Simulation summary

wz-ZnO with a cation-site Cd concentration of 8.33%, (0001) epitaxial film, -1% biaxial strain, alloy modeled by one Zn44Cd4O48 SQS, polarization reversal of 48 formula units along the lowest path found without constraints by PBEsol (remark: not checked against measurements) → activation barrier for ferroelectric switching 59.0 meV per formula unit
polar o-ZrO2 co-doped on the cation sublattice with Y (12.5%) and W (6.25%), unstressed, a single quasi-random Zr26Y4W2O64 supercell, uniform P reversal in which polar and spacer layers trade places by r2SCAN (remark: not checked against measurements) → activation barrier for ferroelectric switching 16.3 meV per formula unit, E_reversed − E_initial (dopants fixed in place) 0.9 meV per formula unit, c-axis spontaneous polarization, half the polarization change on switching 45.2 μC/cm²